r²SCAN+rVV10 gives the ligand transfer F* + Sn(acac)2 → acac* + SnF(acac), which hands acac to a top Hf atom (originally bonded to 5 F and 3 O) on fluorinated monoclinic HfO2(-111), with 18.3 F per nm² (1.31 nm² cell) (remark: the starting site has a lower form; the surface is metastable, as it has a lower form) a length of the newly formed O-Hf bond in the product of 2.34 Å.